Na2YIr4Si4 in I4/mmm by r²SCAN -> shear modulus 55 GPa, Young's modulus 137 GPa
beta-PbO2 by r²SCAN+rVV10 -> energy of formation -1.03 eV per atom [experimental value: formation enthalpy -276.65 kJ/mol (298 K)]
HgCd5Te2Se4 in C2 by r²SCAN+rVV10 -> shear modulus 14 GPa, Young's modulus 38 GPa
C3F4 (201) surface in Pbcn, no. 60 by r²SCAN+rVV10 -> surface energy 0.14 J/m²
NaSr3Mn4O12 in P-3m1, (10-12) surface by r²SCAN -> surface energy 0.96 J/m²
half-Heusler ScPtSb in F-43m by r²SCAN+rVV10 -> volume 21.1 Å³ per atom
CuMnCrO4 in Imma by r²SCAN+U -> energy of formation -1.81 eV per atom
Ru2HfGe in Fm-3m, no. 225 by HSE -> theoretical least direct gap 0.58 eV, theoretical band gap with spin-orbit coupling 0.49 eV
Hf2TiMo3C6 in P63/mcm by r²SCAN -> energy of formation -0.62 eV per atom
Ir4Si3Sb in P21/c by r²SCAN -> energy of formation -0.60 eV per atom
Mg12Cd5GaSe6S12 in Cm by HSEsol -> energy of formation -1.24 eV per atom
Ta8Si5 in C2/c, no. 15 by GGA-PBEsol -> density 12.97 g/cm³, energy above competing phases 48 meV/atom, states at Fermi level 0.41 per eV per atom
CsPt5InTe2 in P4/mmm, no. 123 by r²SCAN -> volume 23.1 Å³ per atom
Si5O4Se6 in I-4, no. 82 by HSE06's gap, shifted by Allen-Heine-Cardona theory (PBEsol) and a learned potential's expansion (of a structure that only it relaxed) -> theoretical band gap at 300 K 3.15 eV
Sc5MgCu4 (310) surface in P4/m, no. 83 by r²SCAN -> work function 3.62 eV
ZrSn2 in Fddd, (131) surface by r²SCAN -> surface energy 1.09 J/m²